DFT results

DFT-PBEsol run on MgTi5 (space group P-6m2) finished: formation enthalpy = 0.1 eV atom⁻¹
RPA@r2SCAN run on Ir2InPb (space group P4/mmm) finished: formation enthalpy = 0.2 eV atom⁻¹
r2SCAN+D3(BJ) run on LaNbSe4 (space group P2/c) (remark: doubtful: it includes the strain energy of another functional's geometry) finished: formation enthalpy = -1.4 eV atom⁻¹
DFT (LDA) run on RuNiCu4 (space group P4/mmm) finished: formation enthalpy = 0.1 eV atom⁻¹
PET-OMat-S (machine-learned potential) run on TiVNi2Si4 (space group P4/mmm) finished: formation enthalpy = -0.4 eV atom⁻¹
DFT-HSE06 run on RuCu4 (space group R-3m) finished: formation enthalpy = 0.2 eV atom⁻¹
MS1 run on BiAlSb2S6 (space group R3m) (remark: doubtful: it includes the strain energy of another functional's geometry) finished: formation enthalpy = -0.4 eV atom⁻¹
vdW-DF3-opt2 run on BaPbS2 (space group Pm) (remark: doubtful: it includes the strain energy of another functional's geometry) finished: formation enthalpy = -1.5 eV atom⁻¹
DFT-r2SCAN run on tungsten digermanide (space group I4/mmm) finished: formation enthalpy = 0.1 eV atom⁻¹
DFT-PBEsol run on CoNi2Ag (space group R-3m) finished: formation enthalpy = 0.2 eV atom⁻¹
SG4 run on In5Al2Sb7 (space group I-4m2) (remark: doubtful: it includes the strain energy of another functional's geometry) finished: formation enthalpy = 0.0 eV atom⁻¹
DFT-HSE06 run on ordered Mg0.25Zn0.75ZrRh (space group I4mm) finished: formation enthalpy = -0.6 eV atom⁻¹
DFT-r2SCAN run on MgSn2 (space group C2/c) finished: formation enthalpy = 0.0 eV atom⁻¹
DFT-PBEsol run on NaLaRuH6 (space group F-43m) finished: formation enthalpy = -0.5 eV atom⁻¹
optPBE-vdW run on Sr2Mg2HfScPd4 (space group C222) finished: formation enthalpy = -0.6 eV atom⁻¹
AM05 run on Y2AuGe (space group Amm2) finished: formation enthalpy = -0.9 eV atom⁻¹
DFT-PBEsol run on TaAu (space group P4/mmm) finished: formation enthalpy = -0.1 eV atom⁻¹
DFT-r2SCAN run on ScInTe2 (space group R-3m) finished: formation enthalpy = -1.0 eV atom⁻¹
DFT-PBEsol run on GaAlS3 (space group R3c) finished: formation enthalpy = -0.8 eV atom⁻¹
vdW-DF3-opt2 run on PtGaAgZn (space group P4mm) finished: formation enthalpy = -0.1 eV atom⁻¹
SevenNet-0+D3(BJ) (machine-learned potential) run on ordered In0.5Ga0.5Se0.25S0.5Te0.25 (space group Cm) finished: formation enthalpy = -0.5 eV atom⁻¹
BEEF-vdW run on MgScRuCu (space group F-43m) finished: formation enthalpy = -0.3 eV atom⁻¹
N12 run on LaIrGe3 (space group I4mm) finished: formation enthalpy = -0.8 eV atom⁻¹
DFT-PBEsol run on SrAu2GeS2Se2 (space group C2) finished: formation enthalpy = -0.7 eV atom⁻¹